Computed values

Ba(OH)2·H2O (Pm) | PBEsol, Reuss's bound at 300 K | bulk modulus in the Reuss approximation at 300 K calculated with the PBEsol functional: 27.7 GPa
Rh8Ni12V3B6 (Fm-3m) | PBEsol, Reuss's bound at 300 K | bulk modulus in the Reuss approximation at 300 K calculated with the PBEsol functional: 258 GPa